First-principles data

BaSi6ON8 (space group Imm2) by DFT-r2SCAN → magnetic moment per atom 0.00 μ_B/atom